Computed values

Crystal	System	Functional	Remark	Result
O vacancy with 2 added H atoms near the amorphous Al2O3/amorphous InGaZn4O7 interface	a-Al2O3 side of interface 1, d = 0.7 Å	HISS	one site in one model; one charge is only metastable; the passivant doesn't stay bonded at the defect; includes a wider rearrangement of the stack; the same calculation in HSE06 missed its lab check	Et − Ev (+4/+3), a-InGaZn4O7 4.99 eV
Zn vacancy (V_Zn) near the interface of an a-HfO2 film on a-InGaZn4O7	a-InGaZn4O7 side of interface 1, d = 2.2 Å	DFT (r2SCAN)	one site in one model; a metastable level in HSE06; the glass itself may hold the carrier; the defect moves or rebonds away from this site; includes a wider rearrangement of the stack; the same calculation in HSE06 missed its lab check	Et − Ev (+1/0), a-InGaZn4O7 0.43 eV; Et − Ev (0/-2), a-InGaZn4O7 0.35 eV